Calculated properties

Within PBE, the (100) face of ordered Sn0.5Ge0.5O2 (P-42_1m) (film 7.0 angstroms in thickness) is found to have a mean NN distance of 1.912 Å, a film thickness measured between the outermost atomic centers of 6.775 Å and a minimum interatomic distance of 1.833 Å.
Within LDA, the (110) face of W2Mo (Cmme) (film 5.1 angstroms in thickness) is found to have a mean NN distance of 2.498 Å, a film thickness measured between the outermost atomic centers of 3.495 Å and a minimum interatomic distance of 2.473 Å.